Computed values

HfTi7Si8 [Pm], Al substituting for Si (site 8 of 8), 6.25% Al; DFT (r2SCAN); lattice parameter a 8.261 Å; unit cell dimension b 3.661 Å; c 8.301 Å; average distance from the dopant site to its 9 nearest neighbors 2.639 Å; atomic volume change ΔΩ/Ω$_0$ 0.807 %
ordered Ta$_{0.5}$Nb$_{0.5}$Al$_3$ [C2/m], zinc substituting for aluminum (ZnAl) (next to 8 Al, 2 Nb and 2 Ta), 1/18 substitution; DFT (PBEsol); lattice parameter a 9.359 Å; unit cell dimension b 3.823 Å; c 7.645 Å; average distance from the dopant site to its 12 nearest neighbors 2.805 Å; atomic volume change ΔΩ/Ω$_0$ -0.096 %
ZrTi$_2$N$_3$ [I4/mmm], manganese substituting for titanium (MnTi), 1/10 substitution; DFT (PBE); lattice parameter a 3.111 Å; c 13.16 Å; average distance from the dopant site to its 6 nearest neighbors 2.248 Å; atomic volume change ΔΩ/Ω$_0$ 0.347 %
TiMoN2 [P63/mmc], W substituting for Mo, 1 in 8; DFT (PBE); lattice parameter a 2.862 Å; c 11.19 Å; average distance from the dopant site to its 6 nearest neighbors 2.171 Å; atomic volume change ΔΩ/Ω$_0$ 0.100 %
SbI$_3$Cl$_8$ [P$\bar{1}$], selenium substituting for chlorine (SeCl) (site 2 of 4), 1/24 substitution; r2SCAN+D3(BJ); lattice parameter a 7.042 Å; unit cell dimension b 7.120 Å; c 7.791 Å; average nearest-neighbor distance at the doped site 2.445 Å; atomic volume change ΔΩ/Ω$_0$ 0.921 %
Ti$_2$CN [R$\bar{3}$m]; DFT (PBE); lattice parameter a 3.034 Å; c 29.74 Å
YSc2InN4 [P4mm]; DFT (PBEsol); lattice parameter a 3.269 Å; c 9.286 Å
BaTiO$_3$ [Pmm2], nitrogen substituting for oxygen (NO) (site 2 of 3), (100)-oriented, in-plane biaxial strain of +0.8%, 1 of 24 sites doped; DFT (PBEsol); lattice parameter a 3.949 Å; unit cell dimension b 3.987 Å; c 4.077 Å; average distance from the dopant site to its 2 nearest neighbors 1.993 Å; atomic volume change ΔΩ/Ω$_0$ 0.383 %
Ni$_2$Al$_5$ [I4/mmm], zinc substituting for aluminum (ZnAl) (4-fold site), Zn doping level: 20%; DFT (PBEsol); lattice parameter a 2.797 Å; c 24.19 Å; average distance from the dopant site to its 4 nearest neighbors 2.521 Å; atomic volume change ΔΩ/Ω$_0$ -1.356 %
InGaAl4N6 [Cm]; DFT (PBEsol); lattice parameter a 11.74 Å; unit cell dimension b 3.183 Å; c 7.567 Å; mass density 4.575 g/cc; mean nearest-neighbour (NN) spacing 1.910 Å; angle between the a and c axes of the conventional cell 104.9 degrees
ordered Hf$_{0.5}$Zr$_{0.5}$O$_2$ [P2$_1$/m], fluorine substituting for oxygen (FO) (site 3 of 4), F doping level: 12.5%; DFT (PBEsol); lattice parameter a 5.109 Å; unit cell dimension b 3.626 Å; c 7.140 Å; average distance from the dopant site to its 2 nearest neighbors 2.223 Å; atomic volume change ΔΩ/Ω$_0$ 0.454 %
InAl$_2$Sb$_3$ [Cm]; DFT (r2SCAN); lattice parameter a 7.719 Å; unit cell dimension b 13.36 Å; c 4.457 Å
WMo3Se3Te5 [P3m1], Bi substituting for Te (site 1 of 5), 1 in 15; rev-vdW-DF2; lattice parameter a 3.433 Å; c 27.58 Å; average distance from the dopant site to its 3 nearest neighbors 2.901 Å; atomic volume change ΔΩ/Ω$_0$ 0.005 %
AuInTe$_2$ [R3m], silicon substituting for indium (SiIn), Si doping level: 25%; DFT (PBEsol); lattice parameter a 4.546 Å; c 21.43 Å; average distance from the dopant site to its 4 nearest neighbors 2.702 Å; atomic volume change ΔΩ/Ω$_0$ -1.964 %
inverse spinel Cd$_2$SnO$_4$ [Imma], phosphorus substituting for oxygen (PO) (next to 3 Cd and 1 Sn), 1/16 substitution; DFT (PBE); lattice parameter a 6.559 Å; unit cell dimension b 6.618 Å; c 9.700 Å; average distance from the dopant site to its 4 nearest neighbors 2.477 Å; atomic volume change ΔΩ/Ω$_0$ 3.386 %
SnGeO2 [P4/nmm], F substituting for O (next to 4 Sn), 1 in 16; rev-vdW-DF2; lattice parameter a 3.724 Å; c 9.108 Å; average distance from the dopant site to its 4 nearest neighbors 2.343 Å; atomic volume change ΔΩ/Ω$_0$ -1.600 %
PbSe, (110) film, about 13 Å thick; rev-vdW-DF2; lattice parameter a 4.393 Å; unit cell dimension b 6.213 Å; mean nearest-neighbour (NN) spacing 2.909 Å; geometric thickness (center to center of the outermost atoms) 10.77 Å
Zr$_2$InC MAX phase [P6$_3$/mmc], nitrogen substituting for carbon (NC), 1/8 substitution; DFT (PBEsol); lattice parameter a 3.327 Å; c 14.87 Å; average distance from the dopant site to its 6 nearest neighbors 2.267 Å; atomic volume change ΔΩ/Ω$_0$ -0.639 %
TiSi$_4$C$_5$ [R3m], nitrogen substituting for carbon (NC) (site 4 of 5), N doping level: 20%; DFT (PBEsol); lattice parameter a 3.074 Å; c 38.90 Å; average distance from the dopant site to its 4 nearest neighbors 1.930 Å; atomic volume change ΔΩ/Ω$_0$ -2.084 %
In2GaAl2N5 [R3m]; DFT (PBEsol); lattice parameter a 3.277 Å; c 40.59 Å
thiospinel Co$_3$S$_4$, nickel substituting for cobalt (NiCo) (4-fold site), Ni doping level: 8.33%; DFT (PBEsol); lattice parameter a 9.159 Å; average distance from the dopant site to its 4 nearest neighbors 2.133 Å; atomic volume change ΔΩ/Ω$_0$ 0.347 %
SnSi3 [P-4m2]; DFT (PBE); lattice parameter a 4.061 Å; c 5.791 Å
TaFePtNi [P4mm], Pd substituting for Pt, 25% Pd; DFT (PBE); lattice parameter a 2.775 Å; c 7.338 Å; average distance from the dopant site to its 12 nearest neighbors 2.778 Å; atomic volume change ΔΩ/Ω$_0$ -0.108 %
RuCo4Si10 [C2/m], Fe substituting for Co (site 1 of 2), 1 in 8; DFT (PBE); lattice parameter a 6.747 Å; unit cell dimension b 18.84 Å; c 3.801 Å; average distance from the dopant site to its 8 nearest neighbors 2.345 Å; atomic volume change ΔΩ/Ω$_0$ 0.092 %